conversion of the ring species cyclo[C(CH2CH3)(SiH)CHCHCHCH]* to cyclo[C(CH2CH3)(Si)CHCHCHCH]* with release of H* onto Co/Si-terminated CoSi2(110)
functional: harmonic transition-state theory on rev-vdW-DF2
remark: this method missed its lab check on barriers
log10(k_f/s⁻¹) at 200 °C: 9.1
log10(k_f/s⁻¹) at 300 °C: 10.2
log10(k_f/s⁻¹) at 400 °C: 10.9
log10 of the backward rate constant in site⁻¹ s⁻¹ at 300 °C and unit coverages: 8.0